Calculations on tetragonal Zr2Fe in I4/mcm with DFT (LDA) (remark: doubtful: it includes the strain energy of another functional's geometry) yield a formation enthalpy of -0.22 eV/atom. Calculations on monoclinic Pt3Ag2 in C2/m with DFT (r2SCAN) yield a formation enthalpy of 0.02 eV/atom. With PET-OMAD-S+D3(BJ) (machine-learned potential), we obtain for orthorhombic Cu3TaSe2S2 in Cmm2 a formation enthalpy of -0.50 eV/atom. With PET-OMAD-S (machine-learned potential), we obtain for trigonal GaAl5N6 in P31m a formation enthalpy of -1.35 eV/atom. With PET-OMAD-S (machine-learned potential), we obtain for cubic Mg16ScAl12 in I-43m a formation enthalpy of -0.05 eV/atom. With DFT (PBE), we obtain for orthorhombic In3Ga2P2As3 in Imm2 (remark: doubtful: it includes the strain energy of another functional's geometry) a formation enthalpy of -0.26 eV/atom. Calculations on trigonal Ta3Pb3SeS5 in P31m with PET-OMat-S (machine-learned potential) yield a formation enthalpy of -0.83 eV/atom. With DFT (r2SCAN), we obtain for rhombohedral Sc2O3 in R-3c a formation enthalpy of -3.84 eV/atom. When Sc2O3 (Ia-3) is measured, the formation enthalpy is -1910.6 kJ/mol.